Within r2SCAN+rVV10, Mo(CO)6 adsorbed on a full inhibitor layer of acetic acid (bound by AcOH + NH2* → C2H3O2* + NH3; 4.3 per nm²), less one molecule per cell, on amorphous Si3N4 with 4.3 NH2 and 4.3 NH per nm² (1.16 nm² cell) (remark: one patch of a glass that a learned potential made; the slab has a lower form) is found to have a d_min(O_molecule–H_surface) of 2.58 Å, a z(Mo, precursor) − z(top heavy atom, undisturbed layer) of 1.0 Å and a net Bader charge of the adsorbed molecule of -0.03 e.

RuO4 adsorbed on a full inhibitor layer of 1,3-dimethylimidazol-2-ylidene (bound by IMe + H* → C5H9N2*; 0.7 per nm²) on amorphous SiO2 film surface with an areal OH density of 4.1/nm² (A = 1.45 nm² per cell) was studied in r2SCAN+rVV10 (remark: one patch of a glass that a learned potential made; the slab has a lower form), where its d_min(O_molecule–H_surface) equals 1.84 Å, its z(Ru, precursor) − z(top heavy atom, undisturbed layer) equals 0.8 Å and its net Bader charge of the adsorbed molecule equals -0.09 e.

Within r2SCAN+rVV10, isopropoxodimethylaluminium adsorbed on a full inhibitor layer of (dimethylamino)trimethylsilane (bound by SiMe3(NMe2) + H* → SiC3H9* + C2H7N; 2.7 per nm²), less one molecule per cell, on amorphous Al2O3 with 7.2 OH per nm² (1.11 nm² cell) (remark: one patch of a glass that a learned potential made; the slab has a lower form) is found to have a d_min(O_molecule–H_surface) of 1.48 Å, a d_min(Al_molecule–O_surface) of 1.86 Å, a z(Al, precursor) − z(top heavy atom, undisturbed layer) of -1.7 Å and a net Bader charge of the adsorbed molecule of 0.07 e.